Compound, Space group, Case, Functional, Remark, ΔEf [eV/atom]
CoTi2, Fm-3m, -, DFT-PBEsol, -, 0.0
Nb2W2S4Te3Se, -, sheet, DFT (LDA), doubtful: it includes the strain energy of another functional's geometry, -0.7
VNbO4, P-4m2, -, SCAN, doubtful: it includes the strain energy of another functional's geometry, -2.7
Zr4Ir7Co, C2/m, -, DFT-r2SCAN, doubtful: it includes the strain energy of another functional's geometry, -0.7
ordered YMg1.5Cd2.5, Amm2, -, DFT (LDA), doubtful: it includes the strain energy of another functional's geometry, -0.1
Mn3Ir3Sn2, P4mm, -, DFT-PBE, doubtful: it includes the strain energy of another functional's geometry, 0.1
IrNi3GeSi3, Pm, -, PET-OMat-S (machine-learned potential), -, -0.5
GaNO4, I-4, -, SevenNet-l3i5+D3(BJ) (machine-learned potential), -, -0.6
MnNi2V3O9, Cmc2_1, -, PBE+U, -, -2.0
Pb2LaTaO6, P4/mmm, -, vdW-DF-C09, doubtful: it includes the strain energy of another functional's geometry, -2.2
Sr3TiCr2O9, P-3m1, -, PBE+U, -, -2.9
high-temperature tetragonal NbPO5, -, started as P4/n, DFT-PBEsol, -, -2.6
LaNbSe6, -, sheet, MACE-MPA-0 (machine-learned potential), doubtful, -0.9
In4AsN3, Cm, -, LAK, doubtful: it includes the strain energy of another functional's geometry, 0.0
PbSnSSe, R3m, -, rev-vdW-DF2, -, -0.4
HfCoSi, F-43m, -, DFT-PBEsol, doubtful: it includes the strain energy of another functional's geometry, -0.6